RhIrP (F-43m), (331) surface
functional: r²SCAN
surface energy γ: 2.04 J/m²

Si2B6As (Ccce)
functional: r2SCAN+rVV10
computed energy band gap: 2.34 eV

Mg3PN (Pm-3m)
functional: r2SCAN with the gap of HSE06, with independent particles
extinction coefficient k of the film at 193 nm: 2.56
film RI at 193 nm: 2.26

Pb4Bi3 (P63/m)
functional: r2SCAN+rVV10
calculated density: 11.25 g/cm3
energy above the convex hull of competing phases: 57 meV atom⁻¹
cohesive energy per atom: 2.81 eV/atom
density of states at the Fermi level: 0.62 per eV per atom